[DFT (r2SCAN)] Ga2Au5PdSr2 (space group P4mm): mass density = 10.65 g/cm³, mean nearest-neighbour (NN) spacing = 2.674 Å, unit-cell edge length a = 6.422 Å, cell parameter along the c axis = 5.317 Å, mean shortest distance from Au to any other atom = 2.554 Å, mean shortest distance from Pd to any other atom = 2.397 Å